Pt2AuSn4 in R-3m, biaxially strained by +2% in the (0001) plane by DFT (r2SCAN) => strain normal to the (0001) plane -1.230 %
MnNi5 in P-62m, biaxially strained by -1.5% in the (0001) plane by DFT (PBEsol) => strain normal to the (0001) plane 0.894 %
Al7Sb5As2 in R3m, biaxially strained by -1% in the (0001) plane by DFT (r2SCAN) => strain normal to the (0001) plane 0.516 %
CdHgSSe in P3m1, biaxially strained by -2.4% in the (0001) plane by DFT (r2SCAN) => strain normal to the (0001) plane 2.244 %
In2Ga2BAs5 in R3m, biaxially strained by -1.5% in the (0001) plane by DFT (r2SCAN) => strain normal to the (0001) plane 0.721 %
Fe3AlN4 in R3m, biaxially strained by -1.2% in the (0001) plane by DFT (PBEsol) => strain normal to the (0001) plane 1.538 %
HgZn4S2Te3 in R3m, biaxially strained by -1% in the (0001) plane by DFT (r2SCAN) => strain normal to the (0001) plane 0.642 %
27H-SiC, biaxially strained by +0.5% in the (0001) plane by hybrid DFT (HSE06) => strain normal to the (0001) plane -0.101 %
SiSb4Te7 in P-3m1, +2.4% biaxial strain in the (0001) plane by r²SCAN+rVV10 => strain normal to the (0001) plane -2.642 %
MgHg4S2Se3 in R3m, biaxially strained by -2.25% in the (0001) plane by DFT (r2SCAN) => strain normal to the (0001) plane 2.061 %
BaIrGeO6 in P312, biaxially strained by -1% in the (0001) plane by DFT (r2SCAN) => strain normal to the (0001) plane 0.964 %
Hf3PtSe8 in P-3m1, biaxially strained by -3% in the (0001) plane by r²SCAN+D3(BJ) => strain normal to the (0001) plane 1.879 %
TiSHCl in R3m, biaxially strained by -1.6% in the (0001) plane by HSE06+D3 => strain normal to the (0001) plane 0.259 %
IrGe4 in P3_121, biaxially strained by -4.5% in the (0001) plane by DFT (r2SCAN) => strain normal to the (0001) plane 2.948 %
Ti4GaC3 in P63/mmc, -2% biaxial strain in the (0001) plane by DFT (r2SCAN) => strain normal to the (0001) plane 0.994 %
Ga3AlBSb5 in R3m, biaxially strained by +2% in the (0001) plane by DFT (r2SCAN) => strain normal to the (0001) plane -0.852 %
In2Al4As5Bi in P3m1, biaxially strained by -2.25% in the (0001) plane by hybrid DFT (HSE06) => strain normal to the (0001) plane 1.186 %
Pb3CdSnTe5 in R3m, biaxially strained by +1.6% in the (0001) plane by DFT (r2SCAN) => strain normal to the (0001) plane -1.651 %
Hg3Zn4Te7 in R3m, -4.5% biaxial strain in the (0001) plane by DFT (r2SCAN) => strain normal to the (0001) plane 3.182 %
ZrRh4Ga3 in R-3m, biaxially strained by +2% in the (0001) plane by DFT (r2SCAN) => strain normal to the (0001) plane -1.771 %
Fe2In3 in P-3m1, biaxially strained by +1% in the (0001) plane by DFT (PBEsol) => strain normal to the (0001) plane -0.357 %
AgSnSb in P3m1, biaxially strained by -0.5% in the (0001) plane by DFT (r2SCAN) => strain normal to the (0001) plane 0.925 %
IrNi5 in P-62m, biaxially strained by +0.75% in the (0001) plane by DFT (PBEsol) => strain normal to the (0001) plane -0.569 %
RbCdSbCl6 in P312, biaxially strained by +2.4% in the (0001) plane by hybrid DFT (HSE06) => strain normal to the (0001) plane -3.497 %